DFT results

Task: estimate the r²SCAN+rVV10 result for the reaction Zr(NMe3)* + 4 F* → Zr vacancy + ZrF4(NMe3)(g) at a top Zr atom (originally bonded to 6 F; already out on the surface, 6.4 Å from its lattice site) on surface-fluorinated monoclinic ZrO$_2$(-111) (F coverage: 18.0 atoms/nm²) (in a rebuilt form of the surface, 1.33 nm² cell) (remark: not checked against measurements; the surface has many rebuilt forms, and lower ones may exist; the surface is metastable, as it has a lower form).
Answer: desorption energy (E$_{des}$) of the etch product 3.14 eV